DFT results

We ran r2SCAN+SOC on the N_C defect in Sc4C2SSe [P-6m2, #187] (1 out of 8) (remark: doubtful: it includes the strain energy of another functional's geometry) and found that its substitution energy is -2.4 eV.
We ran HISS on the (010) surface plane of Cd2OS [Cm, #8] (5.8-Å-thick slab) and found that its ionization potential is 6.7 eV.
We ran r2SCAN on the (100) surface of Rb2TiCl4Br2 [I4/mmm] (3.6 Å film) and found that its calculated band gap is 2.3 eV.
We ran PET-OMat-S (machine-learned potential) on the (100) surface of SrRu2Ge2 [I4/mmm] (6.4 Å film) and found that its surface energy is 1.5 J/m2.
When the (11-20) surface of CaLaPd2As2 [P-3m1] (4.3 Å film) is calculated with r2SCAN, the DOS near E_F (about ±0.2 eV) is 1.088 states/eV per atom.
When In2Sn5 [Immm, #71] is calculated with HSE12, the calculated band gap is 0.0 eV.
We ran PET-OMat-S+D3(BJ) (machine-learned potential) on a sheet of BaSeS [Cmcm, #63] (1-layer slab) and found that its ΔE_f is -1.4 eV/atom.
We ran PET-OMAD-S (machine-learned potential) on the (100) surface plane of MgSc2Pt2 [P4/mbm, #127] (11.2-Å-thick slab) and found that its surface energy is 1.5 J/m2.
When the (110) surface of VMnAl2 [F-43m] (8.3 Å film) is calculated with HSE06 (remark: doubtful: it includes the strain energy of another functional's geometry), the surface energy is -0.6 J/m2.
We ran LDA on a sheet of Zr3S5Te [P31m] (1 layer) (remark: doubtful: it includes the strain energy of another functional's geometry) and found that its ΔE_f is -1.5 eV/atom.
We ran PBEsol on the (10-11) surface plane of W4Ni9 [R-3m, #166] (11.8-Å-thick slab) and found that its DOS near E_F (about ±0.2 eV) is 1.143 states/eV per atom.
When the (110) surface plane of Ra2PbTeO6 [Fm-3m, #225] (12.3-Å-thick slab) is calculated with HISS, the ionization potential is 6.0 eV.
When a sheet of MgB2F8 [C2/m, #12] (2L) is calculated with HSE12s, the calculated E_g (direct) is 11.10 eV.
We ran GFN1-xTB (tight binding) on a neutral Ge vacancy (site 1 of 8) in Ge2Si [Cm] (72-atom cell) (remark: doubtful: a label or description may not fit the structure that was computed) and found that its calculated HOMO-LUMO gap is 0.000 eV.
When Hf2MoO6 [C2/m, #12] is calculated with r2SCAN, the V/N is 11 Å^3/atom.
We ran r2SCAN on the neutral H_i defect in ScAl5N6 [P-4m2, #115] (48-atom supercell) and found that its maximum host-atom displacement is 0.236 Å.
We ran SevenNet-l3i5+D3(BJ) (machine-learned potential) on lizardite-1T (Mg3H4Si2O9) and found that its ΔE_f is -2.3 eV/atom. In experiments on Mg3H4Si2O9 (chrysotile), the formation enthalpy is -4364.4 kJ/mol (298.15 K).
When B3 magnesium selenide is calculated with WC, the harmonic mean of the directional hole effective masses is 0.489 m_0.
We ran r2SCAN on the neutral V_Se defect (3-fold site) in Ta2SnSe4 [Cm, #8] (35-atom supercell) and found that its DOS near E_F (about ±0.4 eV) is 0.349 states/eV per atom.
When the Pb_Sr defect in Sr2AuBiO6 [C2/m, #12] (1 out of 10) is calculated with HSE06, the substitution energy is 4.3 eV.
We ran r2SCAN on the (001) surface plane of GdFeO3-type bismuth manganese trioxide (5.4-Å-thick slab) and found that its ionization potential is 4.2 eV.
We ran r2SCAN+D3(BJ)-ATM on the neutral Mo_Nb defect in Nb2MoCu [P4/mmm, #123] (32-atom supercell) and found that its DOS near E_F (about ±0.4 eV) is 0.719 states/eV per atom.
We ran PBEsol on MgCoNi2C [P4/mmm, #123] and found that its cell length a is 3.791 Å and its cell length c is 3.682 Å.
We ran HISS on the (110) surface plane of orthorhombic copper cadmium germanium selenide (10.4-Å-thick slab) and found that its calculated E_g (direct) is 2.133 eV. Experimentally, bulk Cu2CdGeSe4 (wurtz-stannite, Pmn21) has a band gap of 1.2 eV (300 K, direct).